Calculated properties

Formula; Symmetry; Case; Method; Remark; Result
the aqueous cleavage of the Sc-O bond of Sc(OH)2(H2O)-OSi(OH)3 (a cluster model of a silicate of Sc) by H3PO4; -; 3 further explicit waters, etchant at 1 mol/L, a path on which the metal first binds the new group; ωB97M-V/SMD//B3LYP-D4; "this method missed its lab check; includes the metal's uptake of water; the metal may hold too few waters; forms with a further bridge, which can be much lower, were left out"; G_rel of the product complex (25 °C, reference: infinitely separated reactants) -88.6 kJ/mol
AlAs; -; missing Al atom (v_{Al}), spin magnetic moments of 2 and 3 μB in charge states +1 and 0, respectively, metastable in charge state +1; DFT-r2SCAN; "the same atoms are lower as another defect; may be a broken-symmetry spin state; the spin is unsure; one charge would lose its carrier to a band"; "generalised configuration coordinate offset ΔQ between the +1 and 0 charge states 2.15 amu^½ Å; max. atomic displacement, +1/0 0.12 angstrom"
hydroxyl-covered (0001) face of alpha-Al2O3 bearing 15.3 bridged OH groups per square nanometre; -; "C atom (in a molecule with no bond to the surface; bonded to N and 3 C; one of 2 alike) of intact adsorbed W(NtBu)2(NMe2)2, areal coverage of 0.73 per square nanometer"; r2SCAN ΔSCF on r2SCAN+rVV10 geometries; not checked against measurements; "core-level C 1s binding-energy shift (relative to C bonded to N and 3 C in gaseous W(NtBu)2(NMe2)2) -0.64 eV; initial-state part of the C 1s shift (relative to C bonded to N and 3 C in gaseous W(NtBu)2(NMe2)2) 0.01 eV; final-state (screening) part of the C 1s shift (relative to C bonded to N and 3 C in gaseous W(NtBu)2(NMe2)2) -0.65 eV"
Ga-Zn-O in the amorphous phase (Ga:Zn at. ratio 1:2); -; "O atom (bonded to 1 Ga and 3 Zn; 3.34 Å from the defect) at an O vacancy holding one H (charge -1; as H on metal; the missing O was bonded to 1 Ga and 3 Zn; nearest metals Ga at 1.7 Å, Zn at 1.9 Å, Zn at 2.1 Å, Zn at 2.3 Å and Ga at 3.5 Å)"; LAK on r2SCAN geometries; "such values missed their lab check; a learned potential made the glass; metals trap two of the electrons, and in HSE06 such forms are almost never as stable as charge +1"; C_Q(¹⁷O) -2.63 MHz
isolated Ti atom dissolved in a-SiOₓ of composition x = 1.5; -; charge q = +1, E_F − E_VBM = E_g/2, mean of the per-cell minimum-energy sites; HSE06 on r2SCAN geometries; "not checked against measurements; the glass is a bond-switching model; charge or spin leaves the guest in some cells; the glass settled further in some cells"; solution energy relative to a free titanium atom -2.59 eV
substitutional Si on an Hf site near the amorphous HfO2/amorphous In3GaZn2O8 interface; -; 0.2 Å into the amorphous In3GaZn2O8 from interface 1, at a site bonded to 6 O, Fermi level at the VBM of amorphous In3GaZn2O8, against Si and hcp Hf; HISS; "one site in one model; not converged with the cell's size; a hybrid's energy for a metal is a doubtful reference; not checked against measurements"; defect formation energy E_f for q = +2 -0.05 eV
C; Fd-3m; C–Ge complex (C_{i}–Ge_{C}), Cs geometry, charge q = -1; HSE06 at r2SCAN's lattice; the defect has a further local mode, which wasn't calculated; shortest C–C bond length at the defect 1.326 angstrom
BP (F-43m) with Sn on 6.25% of the B sites (2.7×10²¹ cm⁻³); -; periodic array of neutral dopants, at the undoped r2SCAN lattice, no spin-orbit coupling; LAK on r2SCAN geometries; "the same calculation in HSE06 missed its lab check; the Fermi level is uncertain"; Fermi energy referenced to the VBM 1.914 eV
HF2⁻-induced splitting of SiF3-NHBH2 (SiBN model cluster) at its Si–N bond under aqueous conditions; -; associative attack at 1 molar etchant, with 3 more water molecules included explicitly; PBE0-D3(BJ)/SMD//B3LYP-D4; this method missed its lab check; "G(reactant complex) − G(separated reactants) at 25 °C 23.2 kJ/mol; Gibbs energy change from the separated reactants to the first intermediate (adduct) at 25 °C -15.9 kJ/mol; Gibbs free energy of the second intermediate (adduct) relative to the separated reactants at 25 °C 35.0 kJ/mol; G_rel of the product complex (25 °C, reference: infinitely separated reactants) -81.7 kJ/mol"
α-cristobalite SiO2(101) with 4.9 single silanols per nm²; -; "band of the rock of CH2 bonded to C and O (the highest in wavenumber of 3 such; one mode per cell) at the reacting site after the step O-HfCl3* + glycol → O-HfCl2(OCH2CH2OH)* + HCl (earlier: HfCl4 binds at O-H and loses Cl as HCl), 1.6 nm² cell"; r2SCAN+rVV10; the product may have lower forms; contribution of the assigned motion to the band 77 %
gaseous AlH(NiPr2); -; name: (diisopropylamido)hydridoaluminium; G0W0@ωB97X-D3(BJ)//ωB97X-D3(BJ); not checked against measurements; "vertical ionization energy from occupied level 19 (counted from the HOMO, degenerate levels as one) 19.8 eV; vertical ionization energy from occupied level 20 (counted from the HOMO, degenerate levels as one) 22.3 eV; vertical ionization energy from occupied level 21 (counted from the HOMO, degenerate levels as one) 23.1 eV; vertical ionization energy from occupied level 22 (counted from the HOMO, degenerate levels as one) 24.9 eV; vertical ionization energy from occupied level 23 (counted from the HOMO, degenerate levels as one) 27.4 eV"
4H-SiC; -; H–Ti complex (H_{i}–Ti_{Si}), quasi-cubic (k) Si site, total magnetic moment 1 μB for q = 0 and 0 μB for q = -1, metastable configuration for q = 0; DFT-HSE06; "one charge is never the lowest (negative U); such values missed their lab check"; PL FWHM (0 K, electron capture, initial charge 0) 0.43 eV
(-111) facet of monoclinic HfO2 hydroxylated to 2.3 terminal and 2.3 bridging OH sites per nm²; -; "band of the Hf-O stretch of O bonded to two Hf and Ru (the lower in wavenumber of 2 such; one mode per cell) at the reacting site after the step O-H* + RuCp2 → O-Ru(C5H5)* + CpH, 1.3 nm² per periodic cell"; DFT-PBEsol; "not checked against measurements; the product may have lower forms; less sure, as it couples to atoms that were held; rough, from few k-points"; infrared band strength per cell, summed over the two in-plane axes 120 km/mol
polar Pca2_1 Hf0.5Zr0.5O2(001) slab between the (110) faces of two molybdenum electrodes shorted together; -; 8 cation planes thick, ordered alloy, bcc Mo strained to fit the film, abrupt single-domain model, polarization counted from cubic fluorite, with Mo in place of all the outermost cations and 1 O added for each outermost cation at its top interface, polarized away from the top interface; r2SCAN+rVV10; "not checked against measurements; sensitive to spin; the film became distorted at an interface"; top-contact Schottky barrier for electrons minus that of the stoichiometric contact 1.16 eV
Al2O3/Al0.25Ga0.75N(0001); -; "Ga atom (bonded to 3 N at 1.87 to 1.89 Å and 1 H at 1.91 Å; bonded to the added H; 3.5 Å into the Al0.25Ga0.75N from the interface at the N face (000-1) of Al0.25Ga0.75N) at interstitial H (charge +1; 5.4 Å into the Al0.25Ga0.75N from the interface at the N face (000-1) of Al0.25Ga0.75N) in a stack"; r2SCAN ΔSCF on HSE06 geometries; "atoms' shifts narrowly missed their lab check; one small model of the interface; the glass has partly ordered"; Ga 2p core-level shift relative to the same atom in the defect-free structure 1.32 eV
amorphous Al2O3 on amorphous InGaZnO4; -; "O atom (bonded to 1 Zn at 1.94 Å, 1 Ga at 1.99 Å and 1 In at 2.10 Å; 2.8 Å from the defect's centre; 6.6 Å into the amorphous InGaZnO4 from the other interface) at an O vacancy with added 2 H (charge +4; 6.3 Å into the amorphous InGaZnO4 from the interface) in a stack"; PBEsol ΔSCF on HSE06 geometries; "atoms' shifts narrowly missed their lab check; one small model of the interface; includes a wider rearrangement of the stack; an unsure alignment; the passivant doesn't stay bonded at the defect"; "O 1s CLS vs. mean BE inside defect-free a-InGaZnO4 0.70 eV; initial-state (IS) core-level shift ΔE_IS of O 1s, with the mean binding energy inside the defect-free amorphous InGaZnO4 taken as zero 0.80 eV; core-hole screening part of the oxygen 1s XPS peak shift from the mean position inside the defect-free amorphous InGaZnO4 layer -0.10 eV"
one-layer AlInSe2Te sheet isostructural with α-In2Se3, atomic layers Se-Al-Te-In-Se counted from the bottom; -; a polar AbBaC stacking with its lattice relaxed independently, compared with the polar form whose tetrahedral metal is at the bottom; DFT-PBEsol; "not checked against measurements; rough, as the gap is nearly or fully closed; the gap closes away from the polar form, so it's sensitive to the k-mesh; the polar form is unstable"; energy difference ΔE with respect to the polar phase -14.88 meV per 5-atom cell
amorphous In-Ga-Zn-O (In:Ga:Zn = 3:2:1); -; "O atom (bonded to 3 In and 1 Zn; 3.00 Å from the defect) at interstitial H (charge +1; as a hydroxyl; nearest metals Zn at 2.4 Å, Ga at 2.5 Å, Zn at 2.5 Å, In at 2.9 Å and In at 3.1 Å)"; HSE06 on r2SCAN geometries; "such values missed their lab check; a learned potential made the glass; the sign means little, as η is near 1"; C_Q(¹⁷O) -2.56 MHz
Nb; Im-3m; interstitial F (F_{i}), most favorable position, F 6-fold coordinated by Nb; DFT-r2SCAN; -; "q_Bader(F) -0.87 e; Bader atomic volume of fluorine 8.4 Å3"
scission of surface-bound CC(O)CHCO into surface-bound OCCHCO and a carbon adatom on Rh(100); -; -; optB88-vdW//rev-vdW-DF2; not checked against measurements; reaction energy with each species adsorbed separately -0.52 eV
interstitial H near the interface of amorphous HfO2 on amorphous Al2O3; -; 1.9 Å into the amorphous Al2O3 from interface 1, bonded to 1 O at charge +1, bonded to 2 Al at charge -1; DFT-HSE06; "one site in one model; the H stays a proton, with its electrons on the stack's own atoms; this method missed its lab check"; Fermi-contact term A_iso for Al-27, atom of highest spin density, q = 0 568.8 MHz
substitutional tantalum on an nickel site in a-Ni60Nb40; -; arithmetic mean over sites; DFT-r2SCAN; "not checked against measurements; a learned potential made the glass; only 2 sites gave a value"; substitution energy relative to bulk Ta and bulk Ni 1.02 eV
cubic Sc2O3; Ia-3; Rh on Sc's site, on the 8a site with 6 O neighbours at a mean 2.12 Å; DD-RSH-CAM; -; "zero-phonon energy for hole capture at a centre of charge -1 4.71 eV; relaxation energy for hole capture in charge state -1 1.73 eV; mean phonon energy ħω for hole capture at q = -1 57 meV; Huang–Rhys factor (lower bound) for hole capture in the -1 charge state 30.4; classical hole capture barrier (q = -1) 1.28 eV; emission maximum assuming radiative hole capture by a center of charge -1 2.98 eV"
amorphous La2Hf2O7; -; reaction La-O + NH3 → La-NH2 + H-O of one molecule with one La-O bond, at one 2.55 Å bond picked as typical, with the attacked La bonded to 8 O, and the leaving O to 1 Hf and 3 La at angles of 90°, 102° and 103° to the bond; r2SCAN+rVV10; "a learned potential made the glass; other bonds change too; the energy may include a settling of the glass"; ZPE correction to the reaction energy (from the gas-phase molecule and pristine glass) 0.06 eV
extra oxygen atom in an interstitial position near the SiO2/SiC(1-100) boundary (4H polytype); -; depth 1.8 Å in 4H-SiC (interface 2), coordination 1C+1Si for q = +2, 3Si for q = -2; DFT-HSE06; "one site in one model; this method missed its lab check"; isotropic hyperfine constant a_iso for C-13 on the atom carrying the most spin, charge state +1 110.4 MHz
the reaction TiCp2* → Ti(Cp)* + (Cp)* on Si-terminated TiSi(210) (axes b < c < a); -; -; RPBE//rev-vdW-DF2; "the surface itself rearranges; DFT didn't follow the whole path"; intrinsic activation energy of the surface step, from the adsorbed reactant 0.54 eV
N on Si's site near the interface of SiO2 on Si(001) (model 2); -; distance from interface 1 into the amorphous SiO2: 0.8 Å; HISS; "one site in one model; one charge is only metastable; includes a wider rearrangement of the stack; its rebonding leaves an atom further out short of a bond; its depth differs with its charge; the same calculation in HSE06 missed its lab check"; trap energy E_T − E_V for the +1/0 transition, referenced to the Si valence band 2.04 eV
non-crystalline La2Si2O7; -; reaction Si-O + H2 → Si-H + H-O of one molecule with one Si-O bond, local environment of one typical 1.63 Å bond: 4 O around the attacked Si, 1 Si and 2 La around the leaving O, whose remaining bonds make 103° and 134° with that bond; r2SCAN+rVV10; "not checked against measurements; a learned potential made the glass; other bonds change too; the search is unsure in glasses with a metal"; pre-reaction complex (PRC) formation energy from the free gas molecule and the empty glass host 0.38 eV
polar Pca2_1 ZrO2(111) slab between the (0001) faces of two ruthenium electrodes shorted together; -; 6 cation planes thick, hcp Ru strained to fit the film, abrupt single-domain model, polarization counted from cubic fluorite, polarized from bottom to top, with one O vacancy just above cation plane 1 from the bottom (by its place in the cubic fluorite), on a site that is fourfold in the bulk, one per 46 Å², neutral cell; PBEsol on r2SCAN+rVV10 geometries; "not checked against measurements; includes a local reversal of the film's polarization"; uncorrected E_vac relative to O2 at 0 K 4.51 eV
In-Zn-O in the amorphous phase (In:Zn at. ratio 1:2); -; "O atom (bonded to 2 In and 2 Zn; 3.24 Å from the defect) at an O vacancy (charge +2; the missing O was bonded to 3 Zn; nearest metals Zn at 2.1 Å, Zn at 2.2 Å, Zn at 2.8 Å, Zn at 2.8 Å and Zn at 3.2 Å)"; HSE06 on r2SCAN geometries; "such values missed their lab check; a learned potential made the glass; the sign means little, as η is near 1"; C_Q(¹⁷O) 3.64 MHz
the reaction Ru(CH2CHCHCH2)(PhEt)* → Ru(CH2CHCHCH)(PhEt)* + H* on Ru(0001) precovered with 1.3 PhEt per nm²; -; 1.59 nm² cell, PhEt: ethylbenzene; optB88-vdW//rev-vdW-DF2; "the same calculation in rev-vdW-DF2 missed its lab check on clean surfaces' barriers; an adsorbate's ring lies on the surface, and has nearly left its metal"; intrinsic activation energy of the surface step, from the adsorbed reactant 0.53 eV
initially bare α-MoO3(010), after replacing 1.5 O per nm² by S; -; 1.29 nm² slab cell; r2SCAN+rVV10; the slab may be too thin; "mean QTAIM (Bader) atomic charge of added S bonded to 1 Mo -0.37 e; mean S-Mo bond distance for added S coordinated to 1 Mo 2.104 angstrom"